amorphous Al2O3 surface with OH at an areal density of 7.2 nm⁻², surface O atom (bonded to Al, and to Hf of the adsorbate; level with the adsorbate-free surface's top heavy atom) beside reacted Hf(NEt2)4 (turned into C16H41HfN4 (with H from the slab, on O)), surface coverage 0.45 nm⁻²
functional: r²SCAN on r²SCAN+rVV10 geometries
remark: one small patch, and a learned potential made the glass; the surface is metastable, as it has a lower form; other products may be lower
Bader charge of O (ground state): -1.43 e
Bader charge of O (with the core hole, counting its charge): -0.82 e

pristine Ir(111), ordered monolayer of the thiol C11H24OS (R-SH → RS* + ½ H2, R = 11-hydroxyundecyl), 5.24 × 10¹⁴ molecules/cm², 1 per cell
functional: optB88-vdW on rev-vdW-DF2 geometries
remark: this kind of calculation missed its lab check; such changes were mostly too negative; noisy by about 0.05 eV
change in work function on coating: -2.05 eV

atomic Cl adsorbed on Ni-terminated δ-Ni2Si(100) (axes b < a < c) precovered with 5.7 I per nm², in-plane cell area 1.05 nm²
functional: optB88-vdW//rev-vdW-DF2
remark: the same calculation in rev-vdW-DF2 missed its lab check on clean surfaces
adsorption energy (negative if bound): -3.03 eV
change in adsorption energy from the clean surface (positive if weaker): 0.47 eV

gadolinium-doped wurtzite GaN (33.3% of cation sites), (0001) epitaxial film, -3% biaxial strain, alloy modeled by one Ga32Gd16N48 SQS, polarization reversal of 48 formula units along the lowest path found without constraints
functional: r²SCAN+rVV10
remark: not checked against measurements
switching barrier: 49.6 meV per formula unit

V_O with added H near the a-HfO2/a-SiO2 interface, depth in a-SiO2 = 1.5 Å, relative to interface 1
functional: TASK
remark: one site in one model; the passivant doesn't stay bonded at the defect; its depth differs with its charge; the same calculation in HSE06 missed its lab check
transition level above valence band of amorphous HfO2 (+3/+1): 1.59 eV

amorphous oxide with a metal composition of In:Ga:Zn = 2:1:3, Zn atom (bonded to 4 O; 3.82 Å from the defect) at an O vacancy (charge 0; the missing O was bonded to 2 In and 1 Zn; nearest metals Zn at 1.3 Å, In at 2.1 Å, In at 2.2 Å, Ga at 2.9 Å and Ga at 3.0 Å)
functional: LAK on r²SCAN geometries
remark: such values missed their lab check; a learned potential made the glass
quadrupole coupling C_Q of ⁶⁷Zn: 21.3 MHz

transition state in the aqueous cleavage of the Hf-N bond of Hf(OH)3-NHHf(OH)3 (a cluster model of the oxidised surface of a nitride of Hf) by acid hydrolysis with H3O⁺, 3 further explicit waters, etchant at 1 mol/L, hydrolysis; at this point: Hf-N breaks
functional: B3LYP-D4/C-PCM
remark: the vibrations don't confirm a saddle
Hf-N distance (bond to the leaving group): 3.537 Å
magnitude of the imaginary frequency: 29 cm-1

Ti substituting for Zr in a stack of amorphous ZrO2 sandwiched between TiN(001) electrodes, with 5.2 nm⁻² of excess O, N = 8.6×10¹³ cm⁻², 2.3 Å from the electrode's outermost plane at interface 1, site with 1 N and 6 O bonds
functional: hybrid DFT (HSE06)
remark: one site in one model; includes a wider rearrangement of the stack; a hybrid's energy for a metal is a doubtful reference; not checked against measurements
formation energy at the electrode's Fermi level (against hcp Ti and hcp Zr): 1.26 eV